otherwise hydrogen-covered (000-1) face of 4H-SiC with bilayer steps, reaction C2H4(g) → C2H4* (addition to dangling bonds; one C atom bonds to each site) at an atom of a step's edge and a top atom bonded to it (bare Si and bare C), 2.62 nm² surface cell
functional: rev-vdW-DF2//r²SCAN+rVV10
remark: r2SCAN+rVV10 missed its lab check on barriers
activation energy with respect to the adsorbed reactant: 0.13 eV
apparent activation energy (TS relative to the separated reactants): -0.19 eV
activation energy for the back reaction: 2.09 eV
overall energy barrier (largest rise from any state to a later one): 0.13 eV

alpha-BeO, P_O defect, 1E20 defects/cc, defect charge -1, free-carrier scattering off
functional: PBEsol (partly with r²SCAN force constants) + T-matrix and Boltzmann transport
remark: the same calculation in r2SCAN missed its lab check on dopants that give free carriers; the defect's scattering is probably a little low; the change in the bonds probably reaches beyond the atoms calculated
mode-averaged phonon-defect scattering rate at 3 THz with only the interatomic force constants (IFCs) perturbed: 0.81 ns⁻¹
mode-averaged phonon-defect scattering rate at 4 THz with only the interatomic force constants (IFCs) perturbed: 3.0 ns⁻¹
mode-averaged phonon-defect scattering rate at 6 THz with only the interatomic force constants (IFCs) perturbed: 25 ns⁻¹
mode-averaged phonon-defect scattering rate at 8 THz with only the interatomic force constants (IFCs) perturbed: 110 ns⁻¹
mode-averaged phonon-defect scattering rate at 12 THz with only the interatomic force constants (IFCs) perturbed: 110 ns⁻¹
mode-averaged phonon-defect scattering rate at 16 THz with only the interatomic force constants (IFCs) perturbed: 91 ns⁻¹